the dissociation of adsorbed CH3NCH2 into adsorbed CH2NCH2 and H on Mo/Si-terminated tetragonal MoSi2(110) was studied in harmonic transition-state theory on optB88-vdW//rev-vdW-DF2 (remark: the same calculation in rev-vdW-DF2 missed its lab check on barriers), where its log10(kf/s⁻¹) at 200 °C equals 3.7, its log10(kf/s⁻¹) at 300 °C equals 5.3, its log10(kf/s⁻¹) at 400 °C equals 6.4, its log10 of the reverse rate coefficient in s⁻¹ per surface site at 300 °C, for unit coverages of the reacting species equals 8.1 and its log10 γ at 300 °C, γ = reaction probability per gas-surface collision equals 0.0.

Within harmonic transition-state theory on r2SCAN+rVV10//rev-vdW-DF2, the reaction N(CH3)2* + H2O* → HN(CH3)2* + OH* on Mo(111) (remark: the same calculation in rev-vdW-DF2 missed its lab check on barriers) is found to have a log10 of the forward rate constant in s⁻¹ at 200 °C, per site at unit coverages of 9.4, a log10 of the forward rate constant in s⁻¹ at 300 °C, per site at unit coverages of 9.8, a log10 of the forward rate constant in s⁻¹ at 400 °C, per site at unit coverages of 10.1 and a log10 of the reverse rate coefficient in s⁻¹ per surface site at 300 °C, for unit coverages of the reacting species of 7.0.

the TiSi2(131) surface step SiHBr2(ad) → SiBr2(ad) + H(ad) (Strukturbericht C54, Si/Ti-terminated, cell edges a < b < c) was studied in harmonic transition-state theory on rev-vdW-DF2 (remark: this method missed its lab check on barriers; a reactant or product has no intact minimum), where its log10(kf/s⁻¹) at 200 °C equals 5.5, its log10(kf/s⁻¹) at 300 °C equals 6.8 and its log10(kf/s⁻¹) at 400 °C equals 7.7.

Within harmonic transition-state theory on optB88-vdW//rev-vdW-DF2, the surface reaction Al(N(CH3)2)Br(ads) → AlBr(ads) + N(CH3)2(ads) on aluminum-terminated Al3Ti(110) (remark: the same calculation in rev-vdW-DF2 missed its lab check on barriers) is found to have a log10(kf/s⁻¹) at 200 °C of 3.1, a log10(kf/s⁻¹) at 300 °C of 4.9, a log10(kf/s⁻¹) at 400 °C of 6.2 and a log10 of the reverse rate coefficient in s⁻¹ per surface site at 300 °C, for unit coverages of the reacting species of 8.7.

the reaction Ru(chd)* + O* → Ru(cyclo[CH2CHCHCHCHCH])* + OH* on Ru(10-11) (chd: 1,3-cyclohexadiene) was studied in harmonic transition-state theory on rev-vdW-DF2 (remark: this method missed its lab check on barriers), where its log10 of the forward rate constant in s⁻¹ at 200 °C, per site at unit coverages equals 1.5, its log10 of the forward rate constant in s⁻¹ at 300 °C, per site at unit coverages equals 3.6, its log10 of the forward rate constant in s⁻¹ at 400 °C, per site at unit coverages equals 5.1 and its log10 of the reverse rate coefficient in s⁻¹ per surface site at 300 °C, for unit coverages of the reacting species equals 2.6.

the reaction SiFI2* → SiI2* + F* on Si-terminated NiSi2(111) was studied in harmonic transition-state theory on optB88-vdW//rev-vdW-DF2 (remark: the same calculation in rev-vdW-DF2 missed its lab check on barriers; a reactant or product has no intact minimum), where its log10(kf/s⁻¹) at 200 °C equals 1.9, its log10(kf/s⁻¹) at 300 °C equals 3.8 and its log10(kf/s⁻¹) at 400 °C equals 5.1.

splitting of chemisorbed CH3C(CH2)(CH3)N into adsorbed CH3C(CH2)CH3 and a nitrogen adatom on Al-terminated Al3Ta(110) was studied in harmonic transition-state theory on optB88-vdW//rev-vdW-DF2 (remark: the same calculation in rev-vdW-DF2 missed its lab check on barriers), where its log10(kf/s⁻¹) at 200 °C equals 6.6, its log10(kf/s⁻¹) at 300 °C equals 7.8, its log10(kf/s⁻¹) at 400 °C equals 8.7 and its log10 of the reverse rate coefficient in s⁻¹ per surface site at 300 °C, for unit coverages of the reacting species equals 8.1.

Within harmonic transition-state theory on rev-vdW-DF2, the H-transfer step from adsorbed CH3C(O)O to the Co(0001) surface, CH3C(O)O* → CH2C(O)O* + H* (remark: this method missed its lab check on barriers) is found to have a log10(kf/s⁻¹) at 200 °C of 0.6, a log10(kf/s⁻¹) at 300 °C of 2.5, a log10(kf/s⁻¹) at 400 °C of 3.9 and a log10 of the reverse rate coefficient in s⁻¹ per surface site at 300 °C, for unit coverages of the reacting species of 6.7.

the elementary step CH3C(C)C* + * → CH3CC* + C* on Rh(111) was studied in harmonic transition-state theory on rev-vdW-DF2 (remark: this method missed its lab check on barriers), where its log10(kf/s⁻¹) at 200 °C equals 2.7, its log10(kf/s⁻¹) at 300 °C equals 4.6, its log10(kf/s⁻¹) at 400 °C equals 6.0 and its log10 of the reverse rate coefficient in s⁻¹ per surface site at 300 °C, for unit coverages of the reacting species equals 4.1.

dissociation of adsorbed C2H2 into 2 adsorbed CH on the N/Ti-terminated TiN(100) surface was studied in harmonic transition-state theory on r2SCAN+rVV10//rev-vdW-DF2 (remark: the same calculation in rev-vdW-DF2 missed its lab check on barriers), where its log10(kf/s⁻¹) at 200 °C equals -3.6, its log10(kf/s⁻¹) at 300 °C equals -0.8, its log10(kf/s⁻¹) at 400 °C equals 1.2, its log10 of the reverse rate coefficient in s⁻¹ per surface site at 300 °C, for unit coverages of the reacting species equals 7.4 and its log10 γ at 300 °C, γ = reaction probability per gas-surface collision equals -10.4.

splitting of chemisorbed SiI2CH3 into adsorbed SiICH3 and an iodine adatom on Si-terminated TaSi2(10-12) was studied in harmonic transition-state theory on rev-vdW-DF2 (remark: this method missed its lab check on barriers), where its log10(kf/s⁻¹) at 200 °C equals 11.6, its log10(kf/s⁻¹) at 300 °C equals 11.8 and its log10(kf/s⁻¹) at 400 °C equals 12.0.

Within harmonic transition-state theory on rev-vdW-DF2, the reaction Ir(EtCp)(CO)2* → Ir(CO)2* + (EtCp)* on Ir(111) (remark: this method missed its lab check on barriers) is found to have a log10(kf/s⁻¹) at 200 °C of 9.1, a log10(kf/s⁻¹) at 300 °C of 9.9, a log10(kf/s⁻¹) at 400 °C of 10.4, a log10 of the reverse rate coefficient in s⁻¹ per surface site at 300 °C, for unit coverages of the reacting species of 7.2 and a log10 γ at 300 °C, γ = reaction probability per gas-surface collision of 0.0.

Within harmonic transition-state theory on r2SCAN+rVV10//rev-vdW-DF2, splitting of chemisorbed SiH2Cl into adsorbed SiH2 and a chlorine adatom on Si-terminated NbSi2(10-12) (remark: the same calculation in rev-vdW-DF2 missed its lab check on barriers) is found to have a log10(kf/s⁻¹) at 200 °C of 9.3, a log10(kf/s⁻¹) at 300 °C of 9.9, a log10(kf/s⁻¹) at 400 °C of 10.3 and a log10 of the reverse rate coefficient in s⁻¹ per surface site at 300 °C, for unit coverages of the reacting species of 5.1.

Within harmonic transition-state theory on RPBE//rev-vdW-DF2, the fragmentation of adsorbed CHNH into CH and NH adspecies on Si-terminated Mo3Si(110) is found to have a log10(kf/s⁻¹) at 200 °C of 3.7, a log10(kf/s⁻¹) at 300 °C of 5.4, a log10(kf/s⁻¹) at 400 °C of 6.6 and a log10 of the reverse rate coefficient in s⁻¹ per surface site at 300 °C, for unit coverages of the reacting species of 2.2.

the reaction Al(CH3CH(CH2)CH3)3Cl* → Al(CH3CH(CH2)CH3)2Cl* + CH3CH(CH2)CH3* on Al/Ni-terminated NiAl(110) was studied in harmonic transition-state theory on optB88-vdW//rev-vdW-DF2 (remark: the same calculation in rev-vdW-DF2 missed its lab check on barriers; only an estimate, as no saddle converged), where its log10(kf/s⁻¹) at 200 °C equals 7.8, its log10(kf/s⁻¹) at 300 °C equals 8.7, its log10(kf/s⁻¹) at 400 °C equals 9.3 and its log10 of the reverse rate coefficient in s⁻¹ per surface site at 300 °C, for unit coverages of the reacting species equals 4.0.

Within harmonic transition-state theory on rev-vdW-DF2, the reaction CH* → C* + H* on Si-terminated tetragonal WSi2(112) (remark: this method missed its lab check on barriers; the surface itself rearranges) is found to have a log10(kf/s⁻¹) at 200 °C of -5.4, a log10(kf/s⁻¹) at 300 °C of -2.1, a log10(kf/s⁻¹) at 400 °C of 0.2 and a log10 of the reverse rate coefficient in s⁻¹ per surface site at 300 °C, for unit coverages of the reacting species of 4.2.

Within harmonic transition-state theory on RPBE//rev-vdW-DF2, RhI2* ⟶ RhI* + I* at the Si-terminated (011) facet of RhSi (MnP structure type, lattice constants b < a < c) is found to have a log10(kf/s⁻¹) at 200 °C of 10.2, a log10(kf/s⁻¹) at 300 °C of 10.6, a log10(kf/s⁻¹) at 400 °C of 10.8 and a log10 of the reverse rate coefficient in s⁻¹ per surface site at 300 °C, for unit coverages of the reacting species of 12.7.

AlH2F* → AlHF* + H* on Al/Ir-terminated IrAl(110) was studied in harmonic transition-state theory on r2SCAN+rVV10//rev-vdW-DF2 (remark: the same calculation in rev-vdW-DF2 missed its lab check on barriers; a bond is so stretched that an adsorbate may be little more than its pieces), where its log10(kf/s⁻¹) at 200 °C equals 12.6, its log10(kf/s⁻¹) at 300 °C equals 12.8, its log10(kf/s⁻¹) at 400 °C equals 13.0 and its log10 of the reverse rate coefficient in s⁻¹ per surface site at 300 °C, for unit coverages of the reacting species equals 10.2.

CH2N* → HCN* + H* on Co/Si-terminated CoSi(100) was studied in harmonic transition-state theory on optB88-vdW//rev-vdW-DF2 (remark: the same calculation in rev-vdW-DF2 missed its lab check on barriers), where its log10(kf/s⁻¹) at 200 °C equals 4.9, its log10(kf/s⁻¹) at 300 °C equals 6.5, its log10(kf/s⁻¹) at 400 °C equals 7.6 and its log10 of the reverse rate coefficient in s⁻¹ per surface site at 300 °C, for unit coverages of the reacting species equals 9.6.

Within harmonic transition-state theory on rev-vdW-DF2, the SiFN(CH3)2* → SiN(CH3)2* + F* step on the Si-terminated IrSi(011) slab (axes b < a < c) (remark: this method missed its lab check on barriers) is found to have a log10(kf/s⁻¹) at 200 °C of 4.3, a log10(kf/s⁻¹) at 300 °C of 6.0, a log10(kf/s⁻¹) at 400 °C of 7.2 and a log10 of the reverse rate coefficient in s⁻¹ per surface site at 300 °C, for unit coverages of the reacting species of 9.0.

CH3NH* → CH2NH* + H* on Ni/Si-terminated NiSi(111) was studied in harmonic transition-state theory on optB88-vdW//rev-vdW-DF2 (remark: the same calculation in rev-vdW-DF2 missed its lab check on barriers; the barrier may be too low, as DFT didn't follow the whole path), where its log10(kf/s⁻¹) at 200 °C equals 2.5, its log10(kf/s⁻¹) at 300 °C equals 4.1, its log10(kf/s⁻¹) at 400 °C equals 5.2 and its log10 of the reverse rate coefficient in s⁻¹ per surface site at 300 °C, for unit coverages of the reacting species equals 1.8.

Within harmonic transition-state theory on optB88-vdW//rev-vdW-DF2, the dissociation of SiClN(CH3)2* into SiN(CH3)2* and Cl* on the Si-terminated TiSi(210) surface (lattice parameters b < c < a) (remark: the same calculation in rev-vdW-DF2 missed its lab check on barriers) is found to have a log10(kf/s⁻¹) at 200 °C of 12.0, a log10(kf/s⁻¹) at 300 °C of 12.1, a log10(kf/s⁻¹) at 400 °C of 12.2 and a log10 of the reverse rate coefficient in s⁻¹ per surface site at 300 °C, for unit coverages of the reacting species of 10.9.

splitting of chemisorbed SiF2I2 into adsorbed SiF2I and an iodine adatom on Si-terminated CoSi2(111) was studied in harmonic transition-state theory on optB88-vdW//rev-vdW-DF2 (remark: the same calculation in rev-vdW-DF2 missed its lab check on barriers), where its log10(kf/s⁻¹) at 200 °C equals 7.3, its log10(kf/s⁻¹) at 300 °C equals 8.3, its log10(kf/s⁻¹) at 400 °C equals 8.9, its log10 of the reverse rate coefficient in s⁻¹ per surface site at 300 °C, for unit coverages of the reacting species equals -2.5 and its log10 γ at 300 °C, γ = reaction probability per gas-surface collision equals -4.0.

CCHCHCHCHO* + O* -> CCHCHCHCO* + OH* on Ni (111) was studied in harmonic transition-state theory on rev-vdW-DF2 (remark: this method missed its lab check on barriers), where its log10 of the forward rate constant in s⁻¹ at 200 °C, per site at unit coverages equals -0.7, its log10 of the forward rate constant in s⁻¹ at 300 °C, per site at unit coverages equals 1.8, its log10 of the forward rate constant in s⁻¹ at 400 °C, per site at unit coverages equals 3.6 and its log10 of the reverse rate coefficient in s⁻¹ per surface site at 300 °C, for unit coverages of the reacting species equals 0.3.